DFT results

## CuAlTeS (space group I2₁2₁2₁)
HSE06 results
magnetic moment per atom: 0.00 μB/atom

## BaMg₆Si₂ (001) (space group P4/mmm)
r2SCAN results
work function: 1.98 eV

## Ag₂W₂O₇ (space group P-1)
HSE06 results
calculated Eg (direct): 2.94 eV
calculated band gap with SOC: 2.82 eV

## YVO3 (space group Pnma), (121) surface
r2SCAN results
E_ads(CO) on a metal or metalloid ion: -1.03 eV

## CaLa₂B₂N₄ (space group Immm)
r2SCAN+rVV10 results
V/N: 13.9 Å³ per atom

## SmBi₂O₄Br (space group P4/mmm)
r2SCAN results
calculated density: 8.27 g/cc
energy relative to competing phases: -89 meV/atom

## BaPt2Al5 (space group Immm)
r2SCAN results
enthalpy of formation: -0.87 eV atom⁻¹

## Ta₅VC₆ (space group C2/m)
r2SCAN+rVV10 results
calculated density: 13.17 g/cc
energy relative to competing phases: 18 meV/atom
atomization energy per atom: 8.43 eV atom⁻¹
Fermi-level density of states: 0.30 per eV per atom

## Li₂VSiO₅ (space group P4/nmm)
r2SCAN+U results
magnetic moment per atom: 0.00 μB/atom

## Ir₂Al₃ (space group P-3m1)
r2SCAN results
V/N: 15.5 Å³ per atom

## KBiTe₂ (space group R-3m)
PBEsol results
incompressibility: 28 GPa

## Mn2Co3Al (space group Cmmm), (131) surface
r2SCAN results
E_surf: 2.42 J/m^2

## CsCl-type LaTl (space group Pm-3m)
r2SCAN results
calculated density: 9.06 g/cc
energy relative to competing phases: -22 meV/atom
atomization energy per atom: 3.54 eV atom⁻¹
Fermi-level density of states: 0.72 per eV per atom

## Ba₉In₃O₂ (space group P-3m1)
r2SCAN+rVV10 results
shear modulus of elasticity: 9 GPa
Young's modulus: 24 GPa

## Bi₁₆RhGe₁₆Te₄₇ (space group P1)
r2SCAN+rVV10 results
calculated density: 6.61 g/cc
energy relative to competing phases: 39 meV/atom
atomization energy per atom: 3.03 eV atom⁻¹
Fermi-level density of states: 0.13 per eV per atom

## Heusler Co₂MnSb (space group Fm-3m), double counting: fixed, kelvin: 600
r2SCAN+DMFT at 600 K with a fixed double counting results
share of the density of states projected onto magnetic ions at the poorer gap edge in dynamical mean-field theory (0 if there is no gap or a wide band sets it): 0.00 %

## YRhZn (space group Pnma)
r2SCAN results
shear modulus of elasticity: 31 GPa
Young's modulus: 86 GPa

## Ba₂La₂Co₄O₁₁ (space group Pmmm)
r2SCAN+U results
enthalpy of formation: -2.30 eV atom⁻¹

## Y₄AsTe₃ (space group Cmmm)
r2SCAN results
shear modulus of elasticity: 37 GPa
Young's modulus: 93 GPa

## ZrRh₃B (space group Pm-3m)
r2SCAN results
remark: −1.12 eV on another face
adsorption energy E_ads of H at the r2SCAN level: -0.29 eV

## Sc5PTe4 (space group R-3m)
r2SCAN+rVV10 results
incompressibility: 74 GPa

## Hf₃Re (space group Immm)
r2SCAN results
calculated energy gap: 0.00 eV

## LaCuSi (11-24) (space group P6₃/mmc)
PBEsol results
work function: 3.28 eV

## Ga₅As₃Te₃ (22-1) (space group Cm)
r2SCAN+rVV10 results
E_surf: 0.73 J/m^2

## ScHf₅N₅ (space group C2/m), dilute Au impurity
LDA results
E_sol(Au_Hf): 3.51 eV
Hf-site substitutional solution enthalpy of Au at solute saturation: 4.84 eV
relaxation volume of Au on the Hf site: 3.7 Å³

## ZnIn2SnO6 (space group Ibca)
an optimally tuned hybrid (PBE-based) results
tuned short-range exact-exchange mixing parameter: 22.8 %
mean-square spread of the Wannier orbital chosen for optimal tuning: 1.30 Å²

## Hf₃C₂As (space group P6₃/mmc)
r2SCAN results
V/N: 14.7 Å³ per atom

## As₂SeS₂ (space group R-3m)
optB86b-vdW results
V/N: 21.4 Å³ per atom

## SrPo (space group Fm-3m)
derived from r2SCAN, and from the RPA on the lowest face (on RPBE's orbitals, with r2SCAN's relaxation) results
RPA Griffith toughness: 0.196 MPa √m

## YSb₇(PO₄)₈ (space group Cm)
rev-vdW-DF2 results
calculated density: 4.37 g/cc
energy relative to competing phases: 16 meV/atom

## ZrNiIr (001) (space group Imma), spin-unpolarized
r2SCAN results
E_surf: 2.26 J/m^2

## AlTaO₄ (space group C2/m)
G0W0 with the Bethe-Salpeter equation (from r2SCAN) results
lowest direct exciton energy (G0W0+BSE): 5.71 eV
calculated exciton binding energy Eb accounted for in the optical band gap: 1.35 eV